DFT results

*CCCHCHCO → *CCHCHCC + *O over Rh(100); harmonic transition-state theory on optB88-vdW//rev-vdW-DF2 (remark: the same calculation in rev-vdW-DF2 missed its lab check on barriers); log10 of the forward rate constant in s⁻¹ (200 °C) 1.2; log10 of the forward rate constant in s⁻¹ (300 °C) 3.3; log10 of the forward rate constant in s⁻¹ (400 °C) 4.7; log10 of the backward rate constant in s⁻¹ (300 °C, per site at unit coverages) 5.3
*BH2I → *BHI + *H over Mo(111); harmonic transition-state theory on optB88-vdW//rev-vdW-DF2 (remark: the same calculation in rev-vdW-DF2 missed its lab check on barriers; the path may rise further; only an estimate, as no saddle converged; a reactant or product has no intact minimum; further bonds break past the saddle); log10 of the forward rate constant in s⁻¹ (200 °C) 12.2; log10 of the forward rate constant in s⁻¹ (300 °C) 12.3; log10 of the forward rate constant in s⁻¹ (400 °C) 12.3; log10 of the reaction probability per collision from the gas (300 °C) 0.0
*CH3C(CH)NCCHN → *CH2C(CH)NCCHN + *H on the Co/Si-terminated CoSi2(110) facet; harmonic transition-state theory on RPBE//rev-vdW-DF2; log10 of the forward rate constant in s⁻¹ (200 °C) 0.1; log10 of the forward rate constant in s⁻¹ (300 °C) 2.2; log10 of the forward rate constant in s⁻¹ (400 °C) 3.6; log10 of the backward rate constant in s⁻¹ (300 °C, per site at unit coverages) 10.6
reaction Ru(chd)(CO)3* → Ru(chd)(CO)2* + CO* on Al-terminated RuAl(100) precovered with 6.2 CH3 per nm², 1.61 nm² cell, chd: 1,3-cyclohexadiene; harmonic transition-state theory on r2SCAN+rVV10//rev-vdW-DF2 (remark: the same calculation in rev-vdW-DF2 missed its lab check on clean surfaces' barriers; may be too fast, as any rise to the separated fragments isn't counted); log10 of the forward rate constant in s⁻¹ (200 °C) -6.5; log10 of the forward rate constant in s⁻¹ (300 °C) -3.6; log10 of the forward rate constant in s⁻¹ (400 °C) -1.6; log10 of the reaction probability per collision from the gas (300 °C, if the layer doesn't block it) -14.8
reaction ZrHCl3(a) + H(a) → ZrCl3(a) + H2(a) on Al-terminated (110) D0₂₃-ZrAl3; harmonic transition-state theory on rev-vdW-DF2 (remark: this method missed its lab check on barriers; a stray imaginary mode, so a lower structure may lie near; no saddle was found on the path); log10 of the forward rate constant in s⁻¹ (200 °C, per site at unit coverages) 5.7; log10 of the forward rate constant in s⁻¹ (300 °C, per site at unit coverages) 7.9; log10 of the forward rate constant in s⁻¹ (400 °C, per site at unit coverages) 9.4
elementary step Ru(C2H5)Cp(CO)2* → Ru(C2H4)Cp(CO)2* + H* on the Ru(0001) surface precovered with 7.5 CO species per nm², surface cell area 1.59 nm²; harmonic transition-state theory on r2SCAN+rVV10//rev-vdW-DF2 (remark: the same calculation in rev-vdW-DF2 missed its lab check on clean surfaces' barriers; may be too fast, as any rise to the separated fragments isn't counted); log10 of the forward rate constant in s⁻¹ (200 °C) 4.0; log10 of the forward rate constant in s⁻¹ (300 °C) 5.6; log10 of the forward rate constant in s⁻¹ (400 °C) 6.7; log10 of the reaction probability per collision from the gas (300 °C, if the layer doesn't block it) 0.0
elementary step IrH(CO)4* → IrH(CO)3* + CO* over Ir(111) in the presence of 5.8 preadsorbed NH species per nm², surface cell area 1.03 nm²; harmonic transition-state theory on optB88-vdW//rev-vdW-DF2 (remark: the same calculation in rev-vdW-DF2 missed its lab check on clean surfaces' barriers; the layer rearranges into a higher form than its reference, and a lower one may exist; an adsorbed state may be short-lived; an earlier saddle may be higher; may be too fast, as any rise to the separated fragments isn't counted); log10 of the forward rate constant in s⁻¹ (200 °C) 11.7; log10 of the forward rate constant in s⁻¹ (300 °C) 11.9; log10 of the forward rate constant in s⁻¹ (400 °C) 12.0
the reaction HfBr4* + SiH3* → HfBr3* + SiH3Br* on Si-terminated HfSi(210) (axes b < c < a); harmonic transition-state theory on r2SCAN+rVV10//rev-vdW-DF2 (remark: the same calculation in rev-vdW-DF2 missed its lab check on barriers; close to its periodic image, so may depend on the cell's size; a lower minimum lies just before the saddle); log10 of the forward rate constant in s⁻¹ (200 °C, per site at unit coverages) -2.3; log10 of the forward rate constant in s⁻¹ (300 °C, per site at unit coverages) 0.4; log10 of the forward rate constant in s⁻¹ (400 °C, per site at unit coverages) 2.3
the reaction MoO(OH)Br2* + H* → MoOBr2* + H2O* on Si-terminated Mo5Si3(110); harmonic transition-state theory on r2SCAN+rVV10//rev-vdW-DF2 (remark: the same calculation in rev-vdW-DF2 missed its lab check on barriers; only an estimate, as no saddle converged); log10 of the forward rate constant in s⁻¹ (200 °C, per site at unit coverages) -6.0; log10 of the forward rate constant in s⁻¹ (300 °C, per site at unit coverages) -2.5; log10 of the forward rate constant in s⁻¹ (400 °C, per site at unit coverages) 0.0; log10 of the backward rate constant in s⁻¹ (300 °C, per site at unit coverages) 5.5
the reaction MoH2Cp2* → MoH2(Cp)* + (Cp)* on Si-terminated tetragonal MoSi2(112) precovered with 7.3 H per nm², 1.65 nm² cell; harmonic transition-state theory on optB88-vdW//rev-vdW-DF2 (remark: the same calculation in rev-vdW-DF2 missed its lab check on clean surfaces' barriers; the surface itself rearranges; the layer rearranges into a higher form than its reference, and a lower one may exist; DFT didn't follow the whole path; may be too fast, as any rise to the separated fragments isn't counted); log10 of the forward rate constant in s⁻¹ (200 °C) -11.3; log10 of the forward rate constant in s⁻¹ (300 °C) -7.2; log10 of the forward rate constant in s⁻¹ (400 °C) -4.3; log10 of the reaction probability per collision from the gas (300 °C, if the layer doesn't block it) -12.4
SiHCH2CHCH2* → CH2CHCH2* + SiH* step on the Ni/Si-terminated NiSi(010) slab (bulk axes ordered b < a < c); harmonic transition-state theory on rev-vdW-DF2 (remark: this method missed its lab check on barriers); log10 of the forward rate constant in s⁻¹ (200 °C) 3.6; log10 of the forward rate constant in s⁻¹ (300 °C) 5.2; log10 of the forward rate constant in s⁻¹ (400 °C) 6.4; log10 of the backward rate constant in s⁻¹ (300 °C, per site at unit coverages) 5.0
the reaction IrF6* → IrF5* + F* on Si-terminated IrSi(011) (axes b < a < c) precovered with 3.8 N(CH3)2 per nm², 1.57 nm² cell; harmonic transition-state theory on rev-vdW-DF2 (remark: this method missed its lab check on clean surfaces' barriers; the layer rearranges into a higher form than its reference, and a lower one may exist; may be too fast, as any rise to the separated fragments isn't counted); log10 of the forward rate constant in s⁻¹ (200 °C) 7.6; log10 of the forward rate constant in s⁻¹ (300 °C) 8.5; log10 of the forward rate constant in s⁻¹ (400 °C) 9.0
reaction Ni(tmeda)Cl2* → Ni(CH3N(CH3)CH2CHN(CH3)CH3)Cl2* + H* on Al/Ni-terminated NiAl(110) precovered with 11.0 H per nm², 1.64 nm² cell, tmeda: tetramethylethylenediamine; harmonic transition-state theory on r2SCAN+rVV10//rev-vdW-DF2 (remark: the same calculation in rev-vdW-DF2 missed its lab check on clean surfaces' barriers; the surface itself rearranges; may be too fast, as any rise to the separated fragments isn't counted; may be bound too weakly, as this method favours another spin); log10 of the forward rate constant in s⁻¹ (200 °C) -17.6; log10 of the forward rate constant in s⁻¹ (300 °C) -12.3; log10 of the forward rate constant in s⁻¹ (400 °C) -8.6; log10 of the reaction probability per collision from the gas (300 °C, if the layer doesn't block it) -15.7
reaction Ti(N(CH3)2)4* + H* → Ti(N(CH3)2)3* + HN(CH3)2* on Si-terminated C54-TiSi2(111) precovered with 13.2 H per nm², surface cell area 1.82 nm²; harmonic transition-state theory on optB88-vdW//rev-vdW-DF2 (remark: the same calculation in rev-vdW-DF2 missed its lab check on clean surfaces' barriers; the surface itself rearranges; the layer rearranges into a lower form than its reference; the layer has a lower arrangement that the search missed; the search may have missed a lower arrangement of the layer; may include a further rebuilding of the surface; may be too fast, as any rise to the separated fragments isn't counted); log10 of the forward rate constant in s⁻¹ (200 °C, per site at unit coverages) -8.3; log10 of the forward rate constant in s⁻¹ (300 °C, per site at unit coverages) -4.6; log10 of the forward rate constant in s⁻¹ (400 °C, per site at unit coverages) -2.0
*Mo(NH)F + *H → *Mo(NH) + *HF over Mo/N-terminated β-phase Mo2N(001); harmonic transition-state theory on optB88-vdW//rev-vdW-DF2 (remark: the same calculation in rev-vdW-DF2 missed its lab check on barriers); log10 of the forward rate constant in s⁻¹ (200 °C, per site at unit coverages) -15.3; log10 of the forward rate constant in s⁻¹ (300 °C, per site at unit coverages) -10.2; log10 of the forward rate constant in s⁻¹ (400 °C, per site at unit coverages) -6.6
the reaction CuCl* → Cu* + Cl* on Al/Cu-terminated η2-CuAl(001) (axes b < c < a); harmonic transition-state theory on rev-vdW-DF2 (remark: this method missed its lab check on barriers); log10 of the forward rate constant in s⁻¹ (200 °C) 8.0; log10 of the forward rate constant in s⁻¹ (300 °C) 8.8; log10 of the forward rate constant in s⁻¹ (400 °C) 9.3; log10 of the backward rate constant in s⁻¹ (300 °C, per site at unit coverages) 10.3; log10 of the reaction probability per collision from the gas (300 °C) 0.0